Task: estimate the DFT (r2SCAN) result for NiRu₇ (Fm3̄m).
Answer: incompressibility 319 GPa

Task: estimate the PET-OMAD-S (machine-learned potential) result for Mg₆YLu (P4/mmm).
Answer: incompressibility 41 GPa

Task: estimate the SevenNet-0 (machine-learned potential) result for ordered HfGe₀.₅Si₀.₅O₄ (I4̄).
Answer: incompressibility 226 GPa

Task: estimate the SG4 result for ZnHg2STe2 (P3m1).
Answer: incompressibility 46 GPa

Task: estimate the PET-OMat-S (machine-learned potential) result for Y3Mn4Ge4 (Immm).
Answer: incompressibility 81 GPa

Q: What does PET-OMat-S (machine-learned potential) give for Rb2TeCl4I2 (I4/m) (on the lattice of Cs2TeCl4I2)?
A: The incompressibility is 3 GPa.

Task: estimate the PET-OMAD-S (machine-learned potential) result for Ga5N2As2Sb (R3m).
Answer: incompressibility 77 GPa

Q: What does PET-MAD-S 1.6 (machine-learned potential) give for InAu₂Zr₃ (P4/mmm)?
A: The incompressibility is 103 GPa.

Task: estimate the SevenNet-l3i5 (machine-learned potential) result for MnCrW₂ (Fm3̄m) (in the Nb₂CrMn lattice).
Answer: incompressibility 126 GPa

Q: What does rVV10 give for BiAsSe₃ (R3m)?
A: The incompressibility is 41 GPa.

Task: estimate the DFT (r2SCAN) result for GaRhZr (P6̄2m).
Answer: incompressibility 161 GPa

Q: What does PET-MAD-S 1.6 (machine-learned potential) give for Na₂N₂F (C2/m)?
A: The incompressibility is 42 GPa.

Q: What does SevenNet-0 (machine-learned potential) give for CuPt₃CaB (P6/mmm)?
A: The incompressibility is 148 GPa.

Task: estimate the DFT (PBEsol) result for AlCu₂Pt₃ (Cmmm).
Answer: incompressibility 220 GPa

Task: estimate the PET-OMat-S (machine-learned potential) result for RuGe (P6/mmm) (in the FeGe lattice).
Answer: incompressibility 338 GPa

Task: estimate the PET-OMat-S (machine-learned potential) result for Co₂FeB₄ (Immm).
Answer: incompressibility 283 GPa

Q: What does SevenNet-l3i5 (machine-learned potential) give for VRhTe (F-43m)?
A: The incompressibility is 89 GPa.

Task: estimate the HSE06+D3 result for ordered Al₀.₅In₀.₅SiTe₃ (P312).
Answer: incompressibility 23 GPa

Q: What does DFT (PBEsol) give for ScAgCd2 (Fm-3m)?
A: The incompressibility is 86 GPa.

Q: What does PBEsol+SOC give for Zn₂AgAu (Fm3̄m)?
A: The incompressibility is 132 GPa.

Task: estimate the PET-MAD-S 1.6 (machine-learned potential) result for Pb₂LiNaS₃ (Cm).
Answer: incompressibility 24 GPa

Q: What does DFT (r2SCAN) give for BiLa₂Te (Cmme)?
A: The incompressibility is 54 GPa.

Task: estimate the DFT (r2SCAN) result for NbCrN (P4/nmm).
Answer: incompressibility 299 GPa

Task: estimate the EAM (force field) result for CoMo₂ (I4/mcm).
Answer: incompressibility 252 GPa